{"formula": "BaLa4Si3", "sg": "I4/mcm, no. 140", "xc": "DFT-r2SCAN", "shear modulus [GPa]": 26, "Young's modulus [GPa]": 67}
{"formula": "YSbTe", "sg": "P4/nmm, no. 129", "xc": "DFT-r2SCAN", "shear modulus [GPa]": 30, "Young's modulus [GPa]": 79}
{"formula": "Y2Zr4C3N3", "sg": "P-3m1, no. 164", "xc": "DFT-r2SCAN", "shear modulus [GPa]": 161, "Young's modulus [GPa]": 385}
{"formula": "Gd4Bi2O9", "sg": "I4/m, no. 87", "xc": "DFT-r2SCAN", "shear modulus [GPa]": 36, "Young's modulus [GPa]": 95}
{"formula": "ordered LiSr0.5Ca0.5Al3N4", "sg": "P42/m, no. 84", "xc": "DFT-r2SCAN", "shear modulus [GPa]": 94, "Young's modulus [GPa]": 231}
{"formula": "Dy2O3", "sg": "Pbcn, no. 60", "xc": "DFT-r2SCAN", "shear modulus [GPa]": 73, "Young's modulus [GPa]": 190, "measured": "Dy2O3 (Ia-3): Young's modulus 170.5 GPa (ceramic, pore-free); Dy2O3 (Mn2O3 type, Ia-3): shear modulus 64.4 GPa (polycrystal, 298 K, resonance)"}
{"formula": "CaGe3Se6", "sg": "R3, no. 146", "xc": "DFT-r2SCAN", "shear modulus [GPa]": 13, "Young's modulus [GPa]": 32}
{"formula": "CsCuMgTe2", "sg": "I-4m2, no. 119", "xc": "DFT-r2SCAN", "shear modulus [GPa]": 14, "Young's modulus [GPa]": 36}
{"formula": "Ta3CrC4", "sg": "Pm-3m", "xc": "DFT-PBEsol", "shear modulus [GPa]": 215, "Young's modulus [GPa]": 528}
{"formula": "CuAu-I Ga0.5Al0.5As", "xc": "r2SCAN+rVV10", "shear modulus [GPa]": 46, "Young's modulus [GPa]": 115}
{"formula": "Rb2Ge2Se5", "sg": "I-42m, no. 121", "xc": "r2SCAN+rVV10", "shear modulus [GPa]": 7, "Young's modulus [GPa]": 18}
{"formula": "CoIr3Ga4", "sg": "Im-3m", "xc": "DFT-r2SCAN", "shear modulus [GPa]": 71, "Young's modulus [GPa]": 194}